DFT results

Within r2SCAN, Rb2TlInO4 [P2/m] (-1% biaxial strain in the (010) plane) is found to have a theoretical E_g of 1.7 eV.
Within MS-B86bl, AgTeF6 [Fm-3m] (under biaxial strain of +1.6% in the (111) plane) is found to have a DOS near E_F (about ±0.2 eV) of 0.189 states/eV per atom, a strain energy per atom of 0.448 meV/atom and a half-trace of the in-plane stress tensor (compression negative) of 0.351 GPa.